Simulation summary

S-containing symmetric tilt CSL boundary Σ13 (510)[001] in fcc-Cu, substitutional at Cu site, 1.02 solute atoms/nm² / r2SCAN / shortest S-Cu distance 2.28 Å / Bader charge of the S solute -0.78 e / expansion normal to the boundary, relative to the clean one 0.01 Å
hydroxylated α-Al2O3(0001), with 15.3 bridging OH per nm², reaction O-H* + SiH3(NiPr2) → O-SiH3* + HNiPr2 (first ligand exchange), 1.37 nm² cell / r2SCAN+rVV10 / length of the new Si-O bond in the product 1.62 Å
HfZrO4 [Pc], interstitial O, polar orthorhombic phase, Hf and Zr in alternate (001) planes, charge -2, atom: Hf with 8 O at 2.06 to 2.32 Å, 2.1 Å from the defect / HSE06 ΔSCF on r2SCAN geometries (remark: such values missed their lab check, which had only other elements; the frozen core may make Hf's shifts 10 to 20% too large) / core-level Hf 4f binding-energy shift (relative to the perfect crystal) -0.57 eV
reaction Ru(PhEt)(chd)* → Ru(PhEt)* + chd* on Ru(0001) precovered with 10.1 H per nm², 1.59 nm² cell, PhEt: ethylbenzene, chd: 1,3-cyclohexadiene / optB88-vdW//rev-vdW-DF2 (remark: the same calculation in rev-vdW-DF2 missed its lab check on clean surfaces' barriers; the search may have missed a lower arrangement of the layer; the clean surface's value is doubtful; only an estimate, as no saddle converged; it binds differently on the clean surface) / energy of the transition state less that on the clean surface, both relative to the gas 2.24 eV
amorphous SiO$_{2}$ slab with an areal density of 4.1 OH per nm², etch step (*O)SiF3 + H2O(g) → *OH + SiF3(OH)(g) (H2O breaking the last Si-O back bond; once the site has reacted with 1 HF), initial bond lengths at one Si site: Si–F 1.56, 1.57, 1.57 Å, Si–O 1.59 Å, cell area 1.45 nm² / transition-state theory on rev-vdW-DF2//r2SCAN+rVV10 (remark: r2SCAN+rVV10 missed its lab check on barriers; a higher saddle may lie on the way; one patch of a glass that a learned potential made; one site of one small amorphous model; the surface is metastable, as it has a lower form) / log10 of the rate of crossing the barrier in s⁻¹ (from the gas at 1 Torr, per free site, 250 °C) -1.5 / log10 of the rate of crossing the barrier in s⁻¹ (from the gas at 1 Torr, per free site, 600 °C) -0.1 / log10 of the rate constant of crossing the barrier in s⁻¹ (from the adsorbed state, 25 °C) -4.9 / log10 of the rate constant of crossing the barrier in s⁻¹ (from the adsorbed state, 250 °C) 2.4 / log10 of the rate constant of crossing the barrier in s⁻¹ (from the adsorbed state, 600 °C) 6.3
non-crystalline InGaZnO$_{4}$, Zn atom (with a share of the trapped electrons; neighbours O at 1.97, 1.98 and 2.09 Å; nearest metal In at 2.58 Å; 1.84 Å from the defect) at an O vacancy (charge 0; the missing O was bonded to 2 In and 2 Zn; nearest metals In at 1.7 Å, Zn at 1.8 Å, In at 2.4 Å, Ga at 3.0 Å and Zn at 3.5 Å) / LAK ΔSCF on r2SCAN geometries (remark: not checked against measurements; a learned potential made the glass; includes a lasting rearrangement of the glass) / core-level Zn 2p binding-energy shift (relative to its element's mean in the defect-free film) -0.46 eV
gas-phase dissociation Hthd⁻ → (CH3)3CC(O)CHC(OH)C(CH2)(CH3)2 + H⁻, parent molecule: 2,2,6,6-tetramethyl-3,5-heptanedione (enol) / ωB97M-V//ωB97X-D3(BJ) (remark: not checked against measurements; more diffuse functions might bind the anion more; the ion is at best metastable; a dipole-bound anion wouldn't show in this basis) / dissociation energy at 0 K 3.58 eV
gaseous Ti(OH)3⁻, singlet, anion of: trihydroxotitanium / ωB97M-V//ωB97X-D3(BJ) / electronic energy of the triplet relative to the singlet 0.23 eV